According to DFT (r2SCAN), VMoRhIr in Pmmm, orthorhombic has a Mo NQR frequency ν_NQR (highest line) of 0.194 MHz, a principal EFG component V_zz at the Ir site of 3.84 ×10²¹ V/m² and a quadrupole asymmetry parameter for iridium of 0.49.
According to DFT (r2SCAN), MgPt12B4 in Im-3, cubic has a B NQR frequency ν_NQR (highest line) of 0.032 MHz.
According to r2SCAN+rVV10, LiAuI4 in P2_1/c, monoclinic has a Li NQR frequency ν_NQR (highest line) of 0.018 MHz, a principal EFG component V_zz at the Au site of 4.73 ×10²¹ V/m² and a quadrupole asymmetry parameter for gold of 0.72.
At the DFT (r2SCAN) level, Y3Mg2Au3 in P63/mcm shows an Au NQR frequency ν_NQR (highest line) of 60.2 MHz.
According to r2SCAN+rVV10, LiTlHg2I6 in R-3, rhombohedral has a Hg NQR frequency ν_NQR (highest line) of 242 MHz.
At the DFT (r2SCAN) level, La5ZnGa2 in I4/mcm shows a Ga NQR frequency ν_NQR (highest line) of 2.55 MHz.
According to DFT (r2SCAN), SrPdPt3B in P6/mmm, hexagonal has a B NQR frequency ν_NQR (highest line) of 0.209 MHz.